Simulation summary

Crystal; Symmetry; System; Functional; Result
InAs; -; under biaxial strain of -4.5% in the (001) plane, other dimensions fixed; PBEsol; "mean nearest-neighbour distance 2.559 angstrom; minimum first-shell distance around As 2.559 angstrom; longest As–neighbour distance in the first coordination sphere 2.559 angstrom"
TiSi2O6; C2, #5; +2% uniaxial deformation along [010], cell otherwise fixed; r2SCAN; "mean nearest-neighbour distance 1.641 angstrom; minimum first-shell distance around Ti 1.806 angstrom; longest Ti–neighbour distance in the first coordination sphere 1.810 angstrom"
AuTlTe2; I-4m2, #119; at the lattice parameters of AgTlTe2; r2SCAN; "mean nearest-neighbour distance 2.952 angstrom; mean distance between the gold site and the 4 closest atoms 2.744 angstrom"
Pb6S3SeTe2; P2/m, #10; under biaxial strain of +3% in the (001) plane, other dimensions fixed; PBE; "mean nearest-neighbour distance 3.124 angstrom; minimum first-shell distance around S 3.052 angstrom; longest S–neighbour distance in the first coordination sphere 3.197 angstrom"
ordered Ge2.5Si0.5N4; I-4, #82; under biaxial strain of +2% in the (001) plane, other dimensions fixed; r2SCAN; "mean nearest-neighbour distance 1.824 angstrom; minimum first-shell distance around N 1.771 angstrom; longest N–neighbour distance in the first coordination sphere 1.888 angstrom"
Ba2Mn2Sb2O; P6_3/mmc, #194; -1.5% uniaxial deformation along [0001], cell otherwise fixed; PBE; "mean nearest-neighbour distance 2.563 angstrom; minimum first-shell distance around O 2.001 angstrom; longest O–neighbour distance in the first coordination sphere 2.001 angstrom"
ordered Hf0.25Zr0.75N; P-6m2, #187; under biaxial strain of -2.25% in the (0001) plane, other dimensions fixed; PBEsol; "mean nearest-neighbour distance 2.232 angstrom; minimum first-shell distance around Hf 2.220 angstrom; longest Hf–neighbour distance in the first coordination sphere 2.220 angstrom"
Ti6InAlC2; P4/mmm, #123; +4.5% shear, axes [001] and [100]; PBEsol; "mean nearest-neighbour distance 2.243 angstrom; minimum first-shell distance around C 2.077 angstrom; longest C–neighbour distance in the first coordination sphere 2.090 angstrom"
LaC6; Pm-3m, #221; at the lattice parameters of LaB6; r2SCAN; "mean nearest-neighbour distance 1.548 angstrom; mean distance between the carbon site and the 5 closest atoms 1.872 angstrom"
BaPbTi2O6; Pmm2, #25; under biaxial strain of +1.6% in the (010) plane, other dimensions fixed; PBEsol; "mean nearest-neighbour distance 2.042 angstrom; minimum first-shell distance around Pb 2.498 angstrom; longest Pb–neighbour distance in the first coordination sphere 2.855 angstrom"
Ba3ZrHf2O9; Cmmm; on the lattice of Ba3ZrTi2O9; PBE; "mean nearest-neighbour distance 2.209 angstrom; mean distance between the hafnium site and the 6 closest atoms 2.042 angstrom"
Mg7PbSe6Te2; Amm2; +2.4% uniaxial strain along [001], other dimensions held; PBEsol; "mean nearest-neighbour distance 2.637 angstrom; minimum first-shell distance around Se 2.567 angstrom; longest Se–neighbour distance in the first coordination sphere 2.628 angstrom"